Computed values

| formula | symmetry | system | method | remark | result |
|---|---|---|---|---|---|
| Ti2TaNb3 | P3m1, trigonal | with the lattice vectors of Ti2TaW3 | TASK | - | computed band gap 0.0 eV |
| CdZn3Te3Se | Pmm2 | - | PBEsol | - | volume 28 Å³ per atom |
| Ru3AgCu2 | P4/mmm, tetragonal | - | SG4 | - | computed band gap 0.0 eV |
| NbMo5 | Cmmm, orthorhombic | - | PBEsol | - | bulk modulus 264 GPa |
| Ta2WVP4 | P-6m2, hexagonal | - | PBEsol | - | computed band gap 0.0 eV |
| SrLaPd6Au4 | Immm, orthorhombic | - | MACE-MPA-0 (machine-learned potential) | - | bulk modulus 104 GPa |
| Cs3TaS4 | I-43m | - | DD-RSH-CAM | - | computed smallest direct gap 4.952 eV |
| Rb2KNa3F6 | C2, monoclinic | - | PET-MAD-S 1.6 (machine-learned potential) | doubtful: the cell and its end members may not have kept one structure | energy of mixing from RbNa2F3 and RbK2F3 in the Immm structure 18.54 meV/atom |
| Mo2RhIr | Pmmm | - | HISS | - | computed band gap 0.0 eV |
| Mg3ZnGe4O12 | C2, monoclinic | - | rigid-ion Morse (force field) | - | volume 11 Å³ per atom |
| ScPd2Sb | I4/mmm | - | r²SCAN+SOC | - | formation energy -0.9 eV per atom |
| Mg3Hg2Se3Te2 | Cm, monoclinic | - | PET-OMat-S (machine-learned potential) | - | shear modulus (Hill average) 14.39 GPa; Young's modulus (Hill average) 38.41 GPa; Poisson's ratio (Hill average) 0.335; longitudinal speed of sound in a polycrystal 3.346 km/s; transverse speed of sound in a polycrystal 1.666 km/s; elastic Debye temperature 177.3 K |
| ScGaCO | R-3m, rhombohedral | with the lattice vectors of ScAlCO | MS0 | - | computed band gap 1.0 eV |
| NbZr2TiN4 | Pmm2, orthorhombic | - | mBEEF | - | density of states within about 0.2 eV of the Fermi level 0.361 states/eV per atom |
| LiSc2TaO6 | R3, rhombohedral | - | optPBE-vdW | - | elastic constant C33 163.8 GPa; elastic constant C44 54.31 GPa; Poisson's ratio (Hill average) 0.265; longitudinal speed of sound in a polycrystal 6.073 km/s; transverse speed of sound in a polycrystal 3.436 km/s; elastic Debye temperature 499.2 K |
| TiPd2 | I4/mmm | +3% uniaxial strain along [100] | PET-OMAD-S (machine-learned potential) | - | energy relative to the unstrained cell -1.673 meV/atom; uniaxial stress, positive in tension -1.139 GPa |
| Ge2Si3C3 | P3m1, trigonal | strained +1.5% in shear between [11-20] and [1-100] | HSE06 | - | computed band gap 0.0 eV |
| Cu2CaGeTe4 | I-42m, tetragonal | (100) in-plane biaxial strain of -2.4%, no out-of-plane cell relaxation | HSE06 | - | mean distance to the nearest neighbour 2.632 Å; shortest distance from Ge to its first shell of neighbours 2.568 Å; longest distance from Ge to its first shell of neighbours 2.568 Å |
| CaGeSe2 | Pm, monoclinic | - | PBEsol | - | shear modulus (Hill average) 24.16 GPa; Young's modulus (Hill average) 61.29 GPa; Poisson's ratio (Hill average) 0.269; longitudinal speed of sound in a polycrystal 4.050 km/s; transverse speed of sound in a polycrystal 2.278 km/s |
| W3Cu2Al3 | P3m1, trigonal | - | revTPSS | - | density of states within about 0.2 eV of the Fermi level 0.579 states/eV per atom |
| MgCdSTe | R3m, rhombohedral | - | PBEsol | - | computed smallest direct gap 0.769 eV |
| In4AlPAs4 | Imm2 | +2% uniaxial strain along [100] | PET-OMAD-S (machine-learned potential) | - | energy relative to the unstrained cell 2.419 meV/atom; uniaxial stress, positive in tension 1.444 GPa |
| GaPSSe3 | P1, triclinic | - | PBEsol | without LO-TO splitting | highest zone-center phonon frequency 501 cm⁻¹ |
| Y2C3N6 | C2/m, monoclinic | (001) in-plane biaxial strain of +2.4%, no out-of-plane cell relaxation | N12 | - | mean electronic relative permittivity 4.305; long-wavelength refractive index (mean over directions) 2.075 |